DFT results

crystal	symmetry	system	functional	lowest zone-centre optic mode frequency (negative when imaginary) [1/cm]
ordered Sc0.25In0.25Al0.5N	Cmmm	-	MACE-MPA-0 (machine-learned potential)	-142.0
CaLaNi4Ge4	P4/mmm	-	GGA-PBEsol	48.62
MgZrPd2	P63/mmc	-	GGA-PBEsol	67.43
IrZnF6	P-31c	-	GGA-PBEsol	76.13
NiAu6Fe2	C2/m	-	MACE-MPA-0 (machine-learned potential)	53.57
FeYC2	Amm2	-	SevenNet-0 (machine-learned potential)	163.8
GaBa5	P4/mmm	-	PET-OMat-S (machine-learned potential)	23.62
K2O	-	2D form	WC	129.9